Calculations on A15 Mo3Sn with DFT (PBEsol) yield a formation energy of 0.0 eV/atom.
Calculations on ScSeF (Cmcm) with MS0 (remark: doubtful: it includes the strain energy of another functional's geometry) yield a formation energy of -2.8 eV/atom.
Calculations on TiPdCuGa (F-43m) with RPA@PBEsol (remark: doubtful: it includes the strain energy of another functional's geometry) yield a formation energy of -0.5 eV/atom.
Measurements on ZnSe (zincblende, F-43m) find a formation enthalpy of -163.2 kJ/mol (300 K). With SevenNet-l3i5 (machine-learned potential), we obtain for ZnSe (I4/m) a formation energy of -0.6 eV/atom.
Calculations on Sn2Pb3S3Se2 (R-3m) with r²SCAN+SOC yield a formation energy of -0.5 eV/atom.
Calculations on ordered MgSe0.25Te0.75 (R3m) with AM05 (remark: doubtful: it includes the strain energy of another functional's geometry) yield a formation energy of -0.9 eV/atom.
With SevenNet-l3i5 (machine-learned potential), we obtain for Sc3InO6 (P-3m1) a formation energy of -3.0 eV/atom.
Calculations on Zr4SSe7 (P3m1) with rVV10 yield a formation energy of -1.4 eV/atom.
With hybrid DFT (HSE06), we obtain for Hf2SnSSe5 (P3m1) (remark: doubtful: it includes the strain energy of another functional's geometry) a formation energy of -1.2 eV/atom.
With PET-OMat-S (machine-learned potential), we obtain for CuAu2InSb2 (P-4m2) a formation energy of 0.0 eV/atom.
With hybrid DFT (HSE06), we obtain for Ir2Si (Fm-3m) a formation energy of -0.6 eV/atom.
Calculations on TlAlSSe (Pm) with r²SCAN+D3(BJ) yield a formation energy of -0.6 eV/atom.
With BEEF-vdW, we obtain for InGaAl2P3As (Cm) a formation energy of -0.4 eV/atom.
Calculations on AlGaTe3 (Cmc21) with PET-OMat-S+D3(BJ) (machine-learned potential) yield a formation energy of -0.3 eV/atom.
With SevenNet-l3i5 (machine-learned potential), we obtain for RhPt2Sn2 (P-3m1) a formation energy of -0.4 eV/atom.
With r²SCAN+rVV10, we obtain for Al2B (P-3m1) a formation energy of 0.0 eV/atom.
Calculations on Hf2B3C (Imm2) with RPA@r²SCAN yield a formation energy of -0.6 eV/atom.
With DFT (r2SCAN), we obtain for PdSi2 (I4/mcm) a formation energy of 0.0 eV/atom.
With hybrid DFT (HSE06), we obtain for Sr2SH2 (P-3m1) a formation energy of -1.3 eV/atom.
With r²SCAN+D4, we obtain for Na2TeSOF4 (Cm) (remark: doubtful: it includes the strain energy of another functional's geometry) a formation energy of -1.9 eV/atom.
Calculations on Ba2Mg2CuAg (Imma) with hybrid DFT (HSE06) yield a formation energy of -0.1 eV/atom.
Calculations on TiTaNb4N6 (P-6m2) with r²SCAN+SOC yield a formation energy of -1.4 eV/atom.
With DFT (LDA), we obtain for Ta2WN3 (P-62c) a formation energy of -1.1 eV/atom.
With RPA@r²SCAN, we obtain for AgMg5 (P-62m) a formation energy of 0.0 eV/atom.
Calculations on Ga2Se2S3 (C2/m) with r²SCAN+D4 yield a formation energy of -0.5 eV/atom.
Calculations on Hg7Se2Te5 (R3m) with rVV10 (remark: doubtful: it includes the strain energy of another functional's geometry) yield a formation energy of 0.0 eV/atom.
Calculations on NaCl2 (I4/mmm) with r²SCAN+D3(BJ)-ATM yield a formation energy of -1.4 eV/atom.
Calculations on ScCdPt4 (F-43m) with hybrid DFT (HSE06) yield a formation energy of -0.8 eV/atom.
With LAK, we obtain for InAl4N4Sb (R3m) (remark: doubtful: it includes the strain energy of another functional's geometry) a formation energy of -0.8 eV/atom.
Calculations on Y2S2Se (Immm) with AM05 (remark: doubtful: it includes the strain energy of another functional's geometry) yield a formation energy of -2.0 eV/atom.
Calculations on K3LuV2O8 (P-3m1) with r²SCAN+D3(BJ)-ATM yield a formation energy of -2.8 eV/atom.
Calculations on Hf2ZrN4 (C2/m) with RPA@r²SCAN yield a formation energy of -1.7 eV/atom.